DFT results

harmonic transition-state theory on optB88-vdW//rev-vdW-DF2 gives the reaction cyclo[C(C(C)(CH3))CHCC(CH2)CHCH]* + O* → cyclo[C(C(C)(CH3))CCC(CH2)CHCH]* + OH* on Ru(0001) (remark: the same calculation in rev-vdW-DF2 missed its lab check on barriers; the barrier may be too low, as DFT didn't follow the whole path) a log10 k_fwd (s⁻¹ per site, unit coverages) at 200 °C of -5.4, a log10 k_fwd (s⁻¹ per site, unit coverages) at 300 °C of -2.0, a log10 k_fwd (s⁻¹ per site, unit coverages) at 400 °C of 0.3 and a base-10 logarithm of the per-site reverse rate constant in s⁻¹ at 300 °C and unit coverages of 4.6. harmonic transition-state theory on r2SCAN+rVV10//rev-vdW-DF2 gives the reaction Ir(MeCp)* + H* → Ir* + MeCpH* on Ir(211) (MeCpH: 1-methylcyclopentadiene) (remark: the same calculation in rev-vdW-DF2 missed its lab check on barriers; the saddle is only one stage's, and another may be higher; the barrier may be too low, as DFT didn't follow the whole path; DFT didn't follow the whole path) a log10 k_fwd (s⁻¹ per site, unit coverages) at 200 °C of -8.6, a log10 k_fwd (s⁻¹ per site, unit coverages) at 300 °C of -5.1, a log10 k_fwd (s⁻¹ per site, unit coverages) at 400 °C of -2.7 and a base-10 logarithm of the per-site reverse rate constant in s⁻¹ at 300 °C and unit coverages of 0.2. harmonic transition-state theory on rev-vdW-DF2 predicts that the reaction CH2CHCHCH2* + O* → CH2CHCCH2* + OH* on Mo(110) (remark: this method missed its lab check on barriers) has a log10 k_fwd (s⁻¹ per site, unit coverages) at 200 °C of -0.5, a log10 k_fwd (s⁻¹ per site, unit coverages) at 300 °C of 1.9, a log10 k_fwd (s⁻¹ per site, unit coverages) at 400 °C of 3.6 and a base-10 logarithm of the per-site reverse rate constant in s⁻¹ at 300 °C and unit coverages of 6.7. harmonic transition-state theory on r2SCAN+rVV10//rev-vdW-DF2 gives the elementary step CH₃C(O)CHCHCHCH* + * → CH₂C(O)CHCHCHCH* + H* on Rh(111) (remark: the same calculation in rev-vdW-DF2 missed its lab check on barriers; the slab's lower magnetic state isn't used) a log₁₀ of the forward rate constant kf (s⁻¹) at 200 °C of 9.4, a log₁₀ of the forward rate constant kf (s⁻¹) at 300 °C of 10.0, a log₁₀ of the forward rate constant kf (s⁻¹) at 400 °C of 10.5 and a base-10 logarithm of the per-site reverse rate constant in s⁻¹ at 300 °C and unit coverages of 6.4. harmonic transition-state theory on RPBE//rev-vdW-DF2 gives the reaction AlH2(N(CH3)2)* → AlH(N(CH3)2)* + H* on Al-terminated γ-TiAl(110) (remark: the saddle is mainly another motion than the bond's breaking) a log₁₀ of the forward rate constant kf (s⁻¹) at 200 °C of 10.2, a log₁₀ of the forward rate constant kf (s⁻¹) at 300 °C of 10.6, a log₁₀ of the forward rate constant kf (s⁻¹) at 400 °C of 11.0, a base-10 logarithm of the per-site reverse rate constant in s⁻¹ at 300 °C and unit coverages of 7.0 and a log10 of the reactive sticking coefficient at 300 °C of 0.0. harmonic transition-state theory on r2SCAN+rVV10//rev-vdW-DF2 gives the surface reaction MoO(NH₃)Cl₄(ads) → MoO(NH₂)Cl₄(ads) + H(ads) on the Mo/N-terminated (001) plane of β-Mo₂N (remark: the same calculation in rev-vdW-DF2 missed its lab check on barriers; a much lower path may exist) a log₁₀ of the forward rate constant kf (s⁻¹) at 200 °C of -8.7, a log₁₀ of the forward rate constant kf (s⁻¹) at 300 °C of -5.2 and a log₁₀ of the forward rate constant kf (s⁻¹) at 400 °C of -2.8. harmonic transition-state theory on optB88-vdW//rev-vdW-DF2 gives the reaction SiClF3* → SiClF2* + F* on Si-terminated IrSi(011) (axes b < a < c) (remark: the same calculation in rev-vdW-DF2 missed its lab check on barriers) a log₁₀ of the forward rate constant kf (s⁻¹) at 200 °C of 4.5, a log₁₀ of the forward rate constant kf (s⁻¹) at 300 °C of 5.8, a log₁₀ of the forward rate constant kf (s⁻¹) at 400 °C of 6.7, a base-10 logarithm of the per-site reverse rate constant in s⁻¹ at 300 °C and unit coverages of -4.9 and a log10 of the reactive sticking coefficient at 300 °C of -6.7. harmonic transition-state theory on r2SCAN+rVV10//rev-vdW-DF2 predicts that breakdown of Co(C₂H₅)Cl already adsorbed on cobalt (0001) into CoCl* and C₂H₅* (remark: the same calculation in rev-vdW-DF2 missed its lab check on barriers) has a log₁₀ of the forward rate constant kf (s⁻¹) at 200 °C of 8.0, a log₁₀ of the forward rate constant kf (s⁻¹) at 300 °C of 8.9, a log₁₀ of the forward rate constant kf (s⁻¹) at 400 °C of 9.5 and a base-10 logarithm of the per-site reverse rate constant in s⁻¹ at 300 °C and unit coverages of 8.5.